Calculated properties

compound, case, method, remark, result
yttrium-doped wurtzite AlN (8.33% of cation sites) with dopants only in alternate basal planes, "relaxed lattice, Al44Y4N48 simulation cell", HSE06 on r2SCAN+rVV10 geometries, this method missed its lab check, theoretical E_g (counting any defect levels) 4.96 eV
OCH3-functionalized α-cristobalite SiO2(101) (4.9 groups nm⁻²), "reaction OMe* + aniline → NHPh* + MeOH, A = 1.63 nm² per cell", ωB97M-V//r2SCAN+rVV10, r2SCAN+rVV10 missed its lab check on barriers, activation energy E_a referenced to the adsorbed state 2.02 eV; apparent barrier (transition state vs. separated reactants) 1.37 eV